DFT results

compound; symmetry; system; functional; remark; result
ZrCo3B2; R-3m; r2SCAN structure; HSE06 + Boltzmann transport with a constant relaxation time; "the same calculation in r2SCAN missed its lab check on Hall coefficients for a constant mean free path; so anisotropic that a polycrystal's value can lie far from the mean"; "ordinary RH at 295 K (H ∥ a, low-field limit, negative if electron-like) 3.31 ×10⁻¹⁰ m³/C; ordinary Hall resistivity per unit field ρH/B at 295 K for weak B along c (negative for electron-like conduction) -1.51 ×10⁻¹⁰ m³/C; ordinary Hall coefficient R0 in the weak-field limit at 295 K, averaged over directions (negative for electron-like carriers) 1.70 ×10⁻¹⁰ m³/C"
NH₂ adlayer on Si-terminated TaSi₂(10-12); -; supercell area of 1.53 nm²; rev-vdW-DF2; "not checked against measurements; the surface itself rearranges; lies above a mixture of thinner and denser layers in rev-vdW-DF2; may be far too high, as forms that rebuild the surface were set aside"; mean reaction energy per adsorbate for forming the adlayer from NH₃(g) and H₂(g), at 14.4 nm⁻² -0.34 eV
precursor complex for gas-phase conversion of HfCl₄ and SiH(OSiH₃)₃ into HfHCl₃ and SiCl(OSiH₃)₃; -; "singlet; second reactant: a molecular model of a hydride; surface modeled: silica"; PBE0-D3(BJ)//ωB97X-D3(BJ); not checked against measurements; H − H(separated reactants) at 298 K -48.2 kJ mol⁻¹
methylated amorphous SiO2 (a model of SiOCH), with 2.8 Si-CH3 and 1.4 OH per nm²; -; reaction OH* + BuNH2 → C4H10N* + H2O (BuNH2 = butylamine), 1.45 nm² cell, gas at 10 Pa; transition-state theory on HSE06-D3(BJ)//r2SCAN+rVV10; "not checked against measurements; one patch of a glass that a learned potential made; the slab may have a lower form"; "Ea for desorption of the gaseous product (Arrhenius, 250 °C) 0.29 eV; log10 k in s⁻¹ for the product desorption step at 250 °C 12.1"